formula  space group  case  theory  remark  result
Ni2Ag2Cu2Al9  P3m1, #156  copper-site iron (site 2 of 2), substituted fraction x = 1/6  LDA  -  DOS within ~0.4 eV of E_F 0.233 states/eV per atom
LaSc2NO2  P-3m1, #164  -  r2SCAN  -  a 3.238 Å; cell parameter along the c axis 8.526 Å
FeIr4Zn  -  slab cut parallel to the (110) plane, roughly 8 angstroms thick  PBEsol  not the ground state  DOS within ~0.2 eV of E_F 1.190 states/eV per atom; spin polarization near E_F -0.49 %; maximum spin magnetic moment on a single atom 2.643 μB
Ga5Al2As5Sb2  Cm  neutral Sb vacancy (next to 4 Ga), 42-atom cell  PBEsol  doubtful  total magnetization of the cell 0.499 μB; maximum spin magnetic moment on a single atom 0.047 μB
TiAu  -  (100) film, about 14 Å thick, with Pt for the outermost Au  HSE06  -  DOS within ~0.2 eV of E_F 0.524 states/eV per atom; spin polarization near E_F 15.29 %; maximum spin magnetic moment on a single atom 1.314 μB
CaLa2Pd2  P4/mbm, #127  neutral interstitial calcium, calculated in a cell of 30 atoms  r2SCAN+SOC  -  DOS within ~0.4 eV of E_F 0.830 states/eV per atom
YNi2Ga  P63/mmc, #194  -  r2SCAN  -  DOS within ~0.2 eV of E_F 0.549 states/eV per atom
InBiS  C2/m, #12  ultrathin sheet, 5 ML  HSE06+D3  -  calculated band gap E_g 1.3 eV